Q: What does r2SCAN+rVV10 give for the TiN/Zn₀.₆₇Mg₀.₃₃O/TiN stack in short circuit ((0001)-oriented wurtzite film, Ti-terminated (111) electrodes) (8 cation planes thick, ordered alloy with zigzag chains of the rarer cation, rock-salt TiN strained to fit the film, single domain, at the interface that the polarization points away from) (remark: not checked against measurements; the electrode is strained by up to 6.1%; an interface reacted)?
A: The areal density of contacts from the film's Mg to the electrode's Ti is 11.0 per nm², the shortest length of contacts from the film's Mg to the electrode's Ti is 2.99 Å and the mean length of contacts from the film's Mg to the electrode's Ti is 2.99 Å.